First-principles data

Q: What does PET-MAD-S 1.6 (machine-learned potential) give for KY2AgO4 (C2/m) (-2.4% (010) biaxial strain)?
A: The volume is 14.6 Å³/atom.